marcasite-type MnSb2, recoil-free γ-ray resonance absorption by antimony-121 by r²SCAN → quadrupole coupling eQV_zz at the Sb site -7.17 mm/s, electric field gradient (EFG) Vzz at antimony nuclei 16.4 ×10²¹ V/m²